ScInN2 (#51) was studied in vdW-DF-cx, where its electron effective mass equals 0.24 mₑ.

CsC2N2Br (R-3m) was studied in HSE06 hybrid DFT, where its electron effective mass equals 0.97 mₑ.

Within DFT (PBEsol), CuAg2C3N3Se3 (#8) is found to have an electron effective mass of 0.45 mₑ.

SnSc4S7 (#164) was studied in DFT-LDA, where its electron effective mass equals 2.00 mₑ.

ZrSn2S5Se (Cm) was studied in rVV10 (remark: doubtful: the gap is so narrow that the bands may be inverted), where its electron effective mass equals 0.68 mₑ.

LuSbBr6 (C2) was studied in PBEsol+D3(BJ), where its electron effective mass equals 0.79 mₑ.

Within rSCAN, BeAg2IBr3 (#8) is found to have an electron effective mass of 0.30 mₑ.

SnSi4C5 (#44) was studied in r2SCAN meta-GGA, where its electron effective mass equals 0.29 mₑ.

Within DFT (PBEsol), Mg6SO3Se2 (#1) is found to have an electron effective mass of 0.22 mₑ.

KMg4Bi3 (#166) was studied in r²SCAN+D3(BJ), where its electron effective mass equals 0.08 mₑ.

Within r2SCAN meta-GGA, BaAs2Sb (#12) is found to have an electron effective mass of 0.33 mₑ.

Within PBEsol+D3(BJ), AgLiHgSiS4 (#82) is found to have an electron effective mass of 0.24 mₑ.